Pd2AuCu3Sn6 (space group R3) by WC (remark: doubtful: it includes the strain energy of another functional's geometry) → mixing energy relative to AuCuSn2 and PdCuSn2 in the R3 structure -13.83 meV atom⁻¹